Hf<sub>4</sub>NiCuAs<sub>2</sub> [Pm, #6] | r2SCAN | absolute value of the nuclear quadrupole coupling constant of copper: 19.3 MHz | max. NQR freq. (Cu): 10.7 MHz
GaC<sub>3</sub>NH<sub>12</sub> [R3m, #160] | r2SCAN+rVV10 | absolute value of the nuclear quadrupole coupling constant of gallium: 78.4 MHz | max. NQR freq. (Ga): 39.2 MHz | V<sub>zz</sub>(C): 3.06 ×10²¹ V/m² | quadrupole asymmetry parameter for carbon: 0.06
K<sub>2</sub>Na<sub>2</sub>Sm<sub>4</sub>Nb<sub>2</sub>O<sub>13</sub> [C2/c, #15] | r2SCAN | absolute value of the nuclear quadrupole coupling constant of sodium: 1.73 MHz | max. NQR freq. (Na): 0.866 MHz | V<sub>zz</sub>(Nb): 9.00 ×10²¹ V/m² | quadrupole asymmetry parameter for niobium: 0.86 | absolute value of the nuclear quadrupole coupling constant of niobium: 69.7 MHz | max. NQR freq. (Nb): 10.9 MHz
Cu<sub>2</sub>TiS<sub>3</sub> [Cmc2<sub>1</sub>, #36] | r2SCAN | absolute value of the nuclear quadrupole coupling constant of titanium: 11.2 MHz | max. NQR freq. (Ti): 2.17 MHz
La<sub>2</sub>CuZn<sub>3</sub>Ge<sub>4</sub> [P-4m2, #115] | r2SCAN | absolute value of the nuclear quadrupole coupling constant of copper: 9.47 MHz | max. NQR freq. (Cu): 4.73 MHz
Zr3IBr7 [P3m1] | r2SCAN+rVV10 | absolute value of the nuclear quadrupole coupling constant of iodine: 188 MHz | max. NQR freq. (I): 56.3 MHz
TaVPd [P4/nmm, #129] | r2SCAN | absolute value of the nuclear quadrupole coupling constant of vanadium: 1.72 MHz | max. NQR freq. (V): 0.368 MHz | V<sub>zz</sub>(Pd): -9.67 ×10²¹ V/m² | quadrupole asymmetry parameter for palladium: 0.00 | absolute value of the nuclear quadrupole coupling constant of palladium: 154 MHz | max. NQR freq. (Pd): 46.3 MHz
C<sub>10</sub>H<sub>12</sub>ClNO<sub>3</sub> [P2<sub>1</sub>, #4] | r2SCAN+rVV10 | absolute value of the nuclear quadrupole coupling constant of chlorine: 68.0 MHz | max. NQR freq. (Cl): 34.2 MHz
Pd<sub>14</sub>GaGe [Amm2, #38] | r2SCAN | absolute value of the nuclear quadrupole coupling constant of germanium: 29.4 MHz | max. NQR freq. (Ge): 4.90 MHz
NbVMoO6 [C2/c] | r2SCAN+U | absolute value of the nuclear quadrupole coupling constant of vanadium: 8.08 MHz | max. NQR freq. (V): 1.60 MHz | V<sub>zz</sub>(Mo): -10.2 ×10²¹ V/m² | quadrupole asymmetry parameter for molybdenum: 0.80 | absolute value of the nuclear quadrupole coupling constant of molybdenum: 5.42 MHz | max. NQR freq. (Mo): 1.48 MHz
Ba<sub>2</sub>La<sub>2</sub>CoTe<sub>2</sub>O<sub>12</sub> [R-3, #148] | r2SCAN+U | absolute value of the nuclear quadrupole coupling constant of lanthanum: 16.4 MHz | max. NQR freq. (La): 3.52 MHz | V<sub>zz</sub>(Co): 8.94 ×10²¹ V/m² | quadrupole asymmetry parameter for cobalt: 0.00 | absolute value of the nuclear quadrupole coupling constant of cobalt: 90.8 MHz | max. NQR freq. (Co): 19.4 MHz
TiSb2 [I4/mcm] | r2SCAN | absolute value of the nuclear quadrupole coupling constant of antimony: 254 MHz | max. NQR freq. (Sb): 74.4 MHz
Cs2CdHfS4 [Fddd] | r2SCAN+rVV10 | absolute value of the nuclear quadrupole coupling constant of sulfur: 11.8 MHz | max. NQR freq. (S): 5.91 MHz
Ba<sub>2</sub>NiCu [R3m, #160] | r2SCAN+rVV10 | absolute value of the nuclear quadrupole coupling constant of copper: 31.2 MHz | max. NQR freq. (Cu): 15.6 MHz
K2NiVS4 [Fddd] | r2SCAN+rVV10 | absolute value of the nuclear quadrupole coupling constant of nickel: 51.9 MHz | max. NQR freq. (Ni): 26.2 MHz | V<sub>zz</sub>(V): -3.46 ×10²¹ V/m² | quadrupole asymmetry parameter for vanadium: 0.51 | absolute value of the nuclear quadrupole coupling constant of vanadium: 4.35 MHz | max. NQR freq. (V): 0.907 MHz
Ta<sub>2</sub>IrGa<sub>3</sub> [P6<sub>3</sub>/mmc, #194] | r2SCAN | absolute value of the nuclear quadrupole coupling constant of gallium: 20.7 MHz | max. NQR freq. (Ga): 10.9 MHz
C14H11FN2OS [P-1] | r2SCAN+rVV10 | absolute value of the nuclear quadrupole coupling constant of sulfur: 33.7 MHz | max. NQR freq. (S): 18.9 MHz | V<sub>zz</sub>(F): 27.4 ×10²¹ V/m² | quadrupole asymmetry parameter for fluorine: 0.18
BaPt<sub>3</sub>Ga<sub>2</sub> [P6/mmm, #191] | r2SCAN | absolute value of the nuclear quadrupole coupling constant of gallium: 28.3 MHz | max. NQR freq. (Ga): 14.1 MHz
BaCuSb [P6<sub>3</sub>/mmc, #194] | r2SCAN+rVV10 | absolute value of the nuclear quadrupole coupling constant of copper: 48.2 MHz | max. NQR freq. (Cu): 24.1 MHz | V<sub>zz</sub>(Sb): -9.50 ×10²¹ V/m² | quadrupole asymmetry parameter for antimony: 0.00 | absolute value of the nuclear quadrupole coupling constant of antimony: 125 MHz | max. NQR freq. (Sb): 37.4 MHz
SrCu<sub>2</sub>GeS<sub>4</sub> [I-42m, #121] | r2SCAN | absolute value of the nuclear quadrupole coupling constant of copper: 28.3 MHz | max. NQR freq. (Cu): 14.1 MHz | V<sub>zz</sub>(Ge): 0.064 ×10²¹ V/m² | quadrupole asymmetry parameter for germanium: 0.00 | absolute value of the nuclear quadrupole coupling constant of germanium: 0.302 MHz | max. NQR freq. (Ge): 0.050 MHz
LaNi<sub>2</sub>Zn<sub>5</sub> [Immm, #71] | r2SCAN | absolute value of the nuclear quadrupole coupling constant of nickel: 3.26 MHz | max. NQR freq. (Ni): 1.71 MHz
TaCoRhCu [Pmmm, #47] | r2SCAN | absolute value of the nuclear quadrupole coupling constant of cobalt: 32.3 MHz | max. NQR freq. (Co): 6.35 MHz | V<sub>zz</sub>(Rh): -7.29 ×10²¹ V/m² | quadrupole asymmetry parameter for rhodium: 0.71 | V<sub>zz</sub>(Cu): 2.38 ×10²¹ V/m² | quadrupole asymmetry parameter for copper: 0.85
VOSe [P3m1, #156] | r2SCAN+rVV10 | absolute value of the nuclear quadrupole coupling constant of oxygen: 0.528 MHz | max. NQR freq. (O): 0.158 MHz | V<sub>zz</sub>(Se): -17.2 ×10²¹ V/m² | quadrupole asymmetry parameter for selenium: 0.00
Sc<sub>3</sub>Hf<sub>3</sub>TaN<sub>8</sub> [R-3m, #166] | r2SCAN | absolute value of the nuclear quadrupole coupling constant of hafnium: 343 MHz | max. NQR freq. (Hf): 68.8 MHz | V<sub>zz</sub>(Ta): 0.65 ×10²¹ V/m² | quadrupole asymmetry parameter for tantalum: 0.00 | absolute value of the nuclear quadrupole coupling constant of tantalum: 49.8 MHz | max. NQR freq. (Ta): 10.7 MHz